First-principles data

Q: What does r2SCAN give for Si in an interstitial position in luzonite Ga0.75Al0.25As [#215] (chemically ordered alloy)?
A: The nearest-neighbor Si-Ga distance (charge state +2) is 2.63 Å, the nearest-neighbor Si-Ga distance (charge state 0) is 2.26 Å and the nearest-neighbor Si-Ga distance (charge state -2) is 2.30 Å.